- ZnPtNi2N in P4/mmm, no. 123: DFT (r2SCAN) elastic tensor component C33 230.6 GPa, elastic tensor component C44 49.57 GPa, Γ-point frequency of the computational cell's topmost phonon branch 575.9 1/cm, Hill-averaged Poisson ratio 0.363, longitudinal acoustic velocity (polycrystalline average) 5.040 km s⁻¹, transverse wave speed cT in a polycrystalline solid 2.337 km s⁻¹
- RhAlF6 in R-3, no. 148: DFT (PBEsol) elastic tensor component C33 129.1 GPa, elastic tensor component C44 77.13 GPa, Hill-averaged Poisson ratio 0.137, longitudinal acoustic velocity (polycrystalline average) 4.985 km s⁻¹, transverse wave speed cT in a polycrystalline solid 3.234 km s⁻¹, Debye characteristic temperature from elastic data 471.4 K